Calculated properties

Task: estimate the r2SCAN result for a neutral Rh vacancy in MnRh (space group Pm-3m) (Rh-rich).
Answer: E_form 1.27 eV

Q: What does r²SCAN+rVV10 with HSE06 band edges give for Ge on As's site in K2GeAs2 (space group Ibam)?
A: The transition level ε(−/0) measured from the VBM is 0.95 eV and the transition level ε(−/0) measured down from the CBM is 0.63 eV.

Q: What does HSE06 give for an In-on-Ca antisite defect in Ca3InP3 (space group Pnma, #62) (crystallographic site 4c, frac. coords. [0.27, 0.25, 0.29]) (remark: further charges may be stable)?
A: The transition level ε(0/+) measured from the VBM is 1.25 eV, the transition level ε(0/+) measured down from the CBM is 0.43 eV, the transition level ε(−/0) measured from the VBM is 1.40 eV and the transition level ε(−/0) measured down from the CBM is 0.28 eV.

Q: What does r2SCAN give for the (010) surface plane of B3La2Na3O9 (space group Amm2, #38) (terminated by LaB over O)?
A: The mean in-plane tensile surface stress is 1.2 N/m.